Computed values

amorphous 3:1:2 indium-gallium-zinc oxide, O atom (neighbours Ga at 1.87 Å (which has 4 O), Zn at 1.96 Å (4 O), Zn at 2.04 Å (4 O), In at 2.17 Å (5 O)), defect-free, quenched sample 1, 1 eV broadening, energy scale calibrated to ZnO's measured peak by LAK with a full core hole on r2SCAN geometries (remark: not checked against measurements; a learned potential made the glass) → absolute height of the 1st of 2 peaks in the oxygen K-edge absorption spectrum 0.95 Mb, absolute height of the 2nd of 2 peaks in the oxygen K-edge absorption spectrum 0.98 Mb
amorphous Al2O3 with 7.2 F per nm², reaction F* + HfCl4 → Cl* + HfFCl3, 1.11 nm² cell, gas at 10 Pa by transition-state theory on HSE06-D3(BJ)//r2SCAN+rVV10 (remark: r2SCAN+rVV10 missed its lab check on sticking probabilities; a higher saddle may lie on the way; a lower path may exist; one patch of a glass that a learned potential made; other bonds change too; the saddle may be that of another motion; the slab has a lower form; with estimated vibrations) → log10 of the back-reaction rate constant in s⁻¹ at 250 °C 4.6, log10 of the reactive sticking probability at 250 °C -0.1
amorphous Ga-Zn-O with Ga:Zn = 5:1, Zn atom (bonded to 4 O and 1 H; to 4 O without the defect; 2.15 Å from the defect) at an O vacancy holding one H (charge -1; as H on metal; the missing O was bonded to 2 Ga and 2 Zn; nearest metals Ga at 1.4 Å, Ga at 1.7 Å, Ga at 2.1 Å, Ga at 3.0 Å and Ga at 3.6 Å) by LAK on r2SCAN geometries (remark: such values missed their lab check; a learned potential made the glass; metals trap two of the electrons, and in HSE06 such forms are almost never as stable as charge +1) → zinc-67 quadrupolar coupling C_Q 26.5 MHz
isolated neutral Be–Ni diatomic system, lowest electronic state found, head-on collision, by centre-of-mass energy by scalar-relativistic CCSD(T) (remark: not checked against measurements) → turning-point distance for a collision energy of 1 eV 1.372 angstrom, turning-point distance for a collision energy of 3 eV 1.260 angstrom, turning-point distance for a collision energy of 10 eV 1.068 angstrom, turning-point distance for a collision energy of 30 eV 0.866 angstrom, turning-point distance for a collision energy of 100 eV 0.654 angstrom, turning-point distance for a collision energy of 300 eV 0.466 angstrom
the gas-phase ion-pair formation e⁻ + SbFCl → SbCl⁺ + F⁻ + e⁻ by PBE0-D3(BJ)//ωB97X-D3(BJ) (remark: not checked against measurements) → thermodynamic threshold (T = 0 K) 9.45 eV
4H-SiC (P63mc), vacancy of C, 4H polytype, charge 0, on the C site with 4 Si at 1.89 Å by r²SCAN (remark: such values missed their lab check) → initial-state ΔBE(C 1s) vs. defect-free crystal (single atom at r = 2.9 Å from defect center) 0.43 eV, mean initial-state C 1s binding energy shift of 3 atoms at 3.0 Å from the defect centre, relative to the pristine crystal 0.44 eV, initial-state ΔE_B(C 1s) w.r.t. perfect crystal (avg. of 5 atoms at r = 3.1 Å from defect center, lower-valued of 2 site types at this r) -0.06 eV, average initial-state C 1s core-level shift (CLS, binding-energy scale) from pristine bulk for 3 atoms in the shell 3.1 Å from the defect center, higher in value of the shell's 2 environments -0.01 eV
amorphous In-Ga-O with In:Ga = 1:1, O atom (bonded to 3 In and 1 Ga; 3.08 Å from the defect) at an O vacancy (charge 0; the missing O was bonded to 3 In; nearest metals In at 1.8 Å, In at 2.0 Å, In at 2.0 Å, Ga at 3.2 Å and In at 3.6 Å) by r²SCAN (remark: not checked against measurements; a learned potential made the glass; with the core hole its sign may differ) → O 1s BE shift (initial state only) vs. mean O BE of the defect-free film 0.03 eV, initial-state O 1s core-level binding energy shift relative to the same atom in the defect-free structure -0.02 eV
reaction chain-C6* → 2 CCC* on Al-terminated θ-CuAl2(001), chain-C6: a chain of bare carbon atoms by harmonic transition-state theory on rev-vdW-DF2 (remark: this method missed its lab check on barriers; the surface itself rearranges; a much lower path may exist) → log10 of the backward rate constant in site⁻¹ s⁻¹ at 300 °C and unit coverages 2.8